Simulation summary

Compound	System	Theory	Remark	Change in adsorption energy relative to the clean surface (positive = weaker binding) [eV]
RhCl(PF3)2 on Rh(211) with 4.5 preadsorbed Si atoms per nm²	A = 1.78 nm²	RPBE//rev-vdW-DF2	the same calculation in rev-vdW-DF2 missed its lab check on clean surfaces; a bond is so stretched that an adsorbate may be little more than its pieces; it may split as it lands; an adsorbed state may be short-lived	-0.28
chd adsorbed on Ru(0001) precovered with 1.3 hfac per nm²	1.59 nm² cell, chd: 1,3-cyclohexadiene, hfac: hexafluoroacetylacetonate	rev-vdW-DF2	this method missed its lab check on clean surfaces; the clean surface's cell may differ in width	-0.27
MoO2(acac)2 adsorbed on Mo(321) precovered with 5.4 CH3 per nm²	1.67 nm² cell, acac: acetylacetonate	optB88-vdW//rev-vdW-DF2	the same calculation in rev-vdW-DF2 missed its lab check on clean surfaces; the layer rearranges into a higher form than its reference, and a lower one may exist; an adsorbed state may be short-lived; the search may have missed a lower arrangement of the layer; it binds differently on the clean surface	2.14